formula & symmetry & case & functional & remark & result \\
\hline
bulk solid phase of MgF2 & P42/mnm & etch reaction MgF2(s) + NH3(g) → MgF2(NH3)(g) & rev-vdW-DF2//r²SCAN+rVV10 & only r2SCAN+rVV10 has a lab check's verdict & net reaction energy per atom removed 2.65 eV \\
4H-SiC & - & Al–H complex (Al_Si–H_i), 4H polytype, charge -1, spin 1/2, on the quasi-cubic site of Si, about Cs symmetry, nucleus: Si with 4 C at 1.89 to 1.91 Å and 1 H at 2.02 Å, 2.02 Å from the atom with the most spin & r²SCAN on HSE06 geometries & this charge is never the stable one & Voronoi spin population of the atom 0.013 electrons \\
a-Ga2O3 & - & O atom (bonded to 3 Ga; 2.32 Å from the defect) at an O vacancy holding one H (charge -1; as H on metal; the missing O was bonded to 4 Ga; nearest metals Ga at 1.2 Å, Ga at 1.5 Å, Ga at 3.2 Å, Ga at 3.4 Å and Ga at 3.4 Å) & r²SCAN & such values missed their lab check; a learned potential made the glass; metals trap two of the electrons, and in HSE06 such forms are almost never as stable as charge +1 & C_Q(¹⁷O) 2.42 MHz; electric-field-gradient (EFG) asymmetry η 0.44 \\
W(CO)4* → W(CO)3* + CO* on W(110) & - & - & optB88-vdW//rev-vdW-DF2 & this method puts whole depositions too far uphill & energy of reaction with all species adsorbed separately 0.14 eV \\
cubic Ag & Fm-3m & Pd–vacancy complex (Pd_Ag–V_Ag), in the most stable geometry along its diffusion pathway & RPBE & a rival form or path lies close; the same calculation in PBEsol missed its lab check & lowest principal elastic dipole moment (positive sign: defect expands the lattice) -3.8 eV; second-largest principal component of the elastic dipole tensor (positive if the defect expands the lattice) -3.7 eV; highest principal component of the elastic dipole tensor, P_max (positive for expansion of the host) -3.7 eV \\
clean InP(110) & - & reaction HfCl4 → HfCl3* + Cl* (dissociative adsorption), lateral cell area of 1.47 nm² & rev-vdW-DF2//r²SCAN+rVV10 & not checked against measurements & energy of adsorption before reaction, with negative values for bound states -1.20 eV; reaction energy relative to the separated reactants -0.82 eV \\
gas-phase ion-pair formation e⁻ + ZrCpMe → ZrCp⁺ + CH3⁻ + e⁻ & - & - & CCSD(T)//ωB97X-D3(BJ) & not checked against measurements & 0 K thermochemical threshold energy 8.54 eV \\
non-crystalline In–Ga–Zn oxide with [In]:[Ga]:[Zn] = 5:1:3 & - & O atom (bonded to 1 In, 1 Ga and 2 Zn at 1.93 to 2.17 Å), quenched structure 4, no defects & r²SCAN with semicore states & such values missed their lab check; a learned potential made the glass & C_Q(¹⁷O) 2.09 MHz \\